Simulation summary

FePSe (P21/c), Te at the P position (Te_P), substitution level 1/12
functional: r2SCAN
lattice constant a: 5.763 Å
lattice constant b: 5.713 Å
lattice constant c: 5.810 Å
mean distance from the doped site to its 4 nearest neighbours: 2.453 Å
change in volume per atom: 2.605 %

Cs2NiBi2 (Cmcm)
functional: r2SCAN
lattice constant a: 7.903 Å
lattice constant b: 14.83 Å
lattice constant c: 6.805 Å
density: 6.184 g/cm³
mean distance to the nearest neighbour: 3.029 Å
mean distance from Cs to its 2 nearest neighbours: 3.644 Å

BaSrAgBi (F-43m)
functional: HSE06
lattice constant a: 8.262 Å
density: 6.382 g/cm³
mean distance to the nearest neighbour: 3.577 Å
shortest distance between two atoms: 3.577 Å

RhP3 (Im-3), Sb substituting for P, 1 in 24
functional: r2SCAN
lattice constant a: 8.085 Å
mean distance from the doped site to its 4 nearest neighbours: 2.492 Å
change in volume per atom: 2.182 %